Calculated properties

crystal; space group; system; method; remark; result
Zn3BeTe4; P-43m; 600 K; r²SCAN+rVV10; -; "frequency below which heat is carried (50%) 35 cm-1; frequency below which heat is carried (90%) 79 cm-1"
Bi2Si3O9; P63/m; -; r²SCAN; -; static permittivity 9.8
Cu4CoGe2S7; C2; -; r²SCAN; -; "mean phonon frequency (Cu) 122 cm-1; mean phonon frequency (Co) 176 cm-1; mean phonon frequency (Ge) 195 cm-1; mean phonon frequency (S) 277 cm-1"
Cu2InAlSeS3; P1; -; r²SCAN + spin-orbit coupling; The undoped crystal's own electrons and holes change the coefficient by 10 μV/K or more up to 10¹⁸ per cm³ at 900 K, and the second set's often at heavier doping and lower temperature too. Those values hang on the gap, and on giving electrons and holes the same relaxation time. r2SCAN usually makes a gap too narrow. HSE06 gives these bands a gap of 1.87 eV; "undoped conductivity over relaxation time (600 K) 0.00030 ×10¹⁸ per Ω m s; undoped conductivity over relaxation time (900 K) 0.016 ×10¹⁸ per Ω m s"
C10H24BrN2NaO5; C2; -; r²SCAN and r²SCAN+rVV10; -; "electronic permittivity 2.51; ionic permittivity 1.51; refractive index 1.58; birefringence 0.042; reflectance below the gap 0.051; electronic polarisability 28.8 Å³ per formula unit"
AlSiSe; R-3m; -; r²SCAN+rVV10; -; "mean on site force constant (Al) 158 N/m; mean on site force constant (Si) 220 N/m; mean on site force constant (Se) 129 N/m"
Ca3HfZr2N6; C2/m; 300 K; r²SCAN; -; "lattice thermal conductivity 8.3 W/(m K); isotopically pure lattice thermal conductivity 8.4 W/(m K); lattice thermal conductivity in 100 nm grains 5.7 W/(m K); lattice thermal diffusivity 3.3 mm²/s; isochoric heat capacity 2.50 MJ/(m³ K); heat capacity weighted anharmonic linewidth percent of frequency 2.3"
Ba2YInO5; Cmc21; 300 K; r²SCAN; -; "frequency below which heat is carried (50%) 57 cm-1; frequency below which heat is carried (90%) 168 cm-1"
BaSrHfZrO6; P21; -; r²SCAN; -; "refractive indices for light polarised (at θ = 1° from z and φ = 0° from x) 2.067; refractive indices for light polarised (along b) 2.068; refractive indices for light polarised (at θ = 89° from z and φ = 180° from x) 2.080"
BaGa4; I4/mmm; -; r²SCAN; -; phonon energy below which half of the resistivity at 77 K lies 11 meV
BaIn2O4; Pnma; holes in the valence band; r²SCAN + spin-orbit coupling; The holes are so heavy that they may hop rather than move in bands, which the calculation assumes; "highest power factor over relaxation time (300 K) 17 ×10¹⁰ W/(m K² s); highest power factor over relaxation time (600 K) 19 ×10¹⁰ W/(m K² s); highest power factor over relaxation time (900 K) 18 ×10¹⁰ W/(m K² s)"
SrAg2SnSe2S2; C2; -; r²SCAN+rVV10 and r²SCAN; -; "electron Frohlich coupling 1.09; electron polaron binding 21 meV; electron polaron mass 0.33 m_e; hole Frohlich coupling 1.31; hole polaron binding 26 meV; hole polaron mass 0.49 m_e"
iridium(V) fluoride (IrF5); C2/c; -; r²SCAN+rVV10 and HSE06; -; "strongest infrared line 534 cm-1; strongest infrared line's intensity 346 km/mol; total infrared intensity 1114 km/mol; highest polar longitudinal frequency 736 cm-1"
PbTi2O6; C2/m; holes; r²SCAN + spin-orbit coupling; The undoped crystal's own electrons and holes change the coefficient by 10 μV/K or more up to 10¹⁸ per cm³ at 900 K, and the second set's often at heavier doping and lower temperature too. Those values hang on the gap, and on giving electrons and holes the same relaxation time. r2SCAN usually makes a gap too narrow. HSE06 gives these bands a gap of 2.24 eV; "highest power factor over relaxation time (300 K) 26 ×10¹⁰ W/(m K² s); highest power factor over relaxation time (600 K) 52 ×10¹⁰ W/(m K² s); highest power factor over relaxation time (900 K) 64 ×10¹⁰ W/(m K² s)"
CaMg5Se6; C2/m; holes in the valence band; HSE06 + spin-orbit coupling; -; "highest power factor over relaxation time (300 K) 7.7 ×10¹⁰ W/(m K² s); highest power factor over relaxation time (600 K) 22 ×10¹⁰ W/(m K² s); highest power factor over relaxation time (900 K) 40 ×10¹⁰ W/(m K² s)"
Sc4Ti3O12; P-1; -; r²SCAN; -; "nearest neighbours (Ti–O) 1.85 Å; nearest neighbours (Sc–O) 2.02 Å"